DFT results

We ran HSE12s on Y_Dy in cubic CdDyNi4 (F-43m, No. 216) (site fraction 1/4) (remark: not the ground state) and found that its density of electronic states g(E) within roughly 0.4 eV on either side of the Fermi level is 0.380 states/eV per atom, its spin polarisation near the Fermi level is -17.98 %, its total magnetic moment per cell is 28.75 μ_B and its maximum local spin moment is 4.944 μ_B. When Zn substituting for Ga in Ga2Se5 (I4/m) (1 in 8) is calculated with HSE06, the theoretical largest Eg near the Fermi energy is 2.376 eV and the theoretical gap between the highest occupied and lowest unoccupied levels is 0.000 eV. When Cd_Pd in tetragonal CoPdV2 (P4/mmm, No. 123) (site fraction 1/8) is calculated with r²SCAN+SOC, the density of electronic states g(E) within roughly 0.4 eV on either side of the Fermi level is 0.981 states/eV per atom. When the (001) surface of SrSnS2 (P21/m) (11.8 Å film) is calculated with HSE06, the electron affinity χ is 1.97 eV.